formula & system & method & remark & adsorption energy (negative if bound) [eV] \\
\hline
Hf(NEtMe)4 adsorbed on bare α-quartz SiO2(0001), closed by siloxane bridges & molecular adsorbate, areal density 0.70 nm⁻² & ωB97M-V//r2SCAN+rVV10 & not checked against measurements & -0.82 \\